First-principles data

- ligand redistribution HfH3F(g) + BH3(g) → HfH4(g) + BH2F(g): ωB97X-D3(BJ) Hf–H internuclear separation for the new bond in the first-listed product 1.85 Å, BO_Mayer(Hf–H) of the new bond in product 1 0.96, Hirshfeld partial charge on the Hf atom of the first product 0.76 e, r_B–F (new bond in product 2) 1.32 Å, Mayer bond index for the B-F bond formed in the second product 1.21, Hirshfeld charge on B in the second product 0.26 e